DFT results

crystal; case; functional; remark; transition level (4+/2+) above Ev [eV]; transition level (4+/2+) below Ec [eV]; transition level (2+/0) above Ev [eV]; transition level (2+/0) below Ec [eV]; transition level (0/4−) above Ev [eV]; transition level (0/4−) below Ec [eV]
perovskite CaHfS3; missing Hf atom (v(Hf)); r2SCAN with HSE06 band edges; further charges may be stable; 0.21; 2.13; 0.52; 1.82; 1.13; 1.21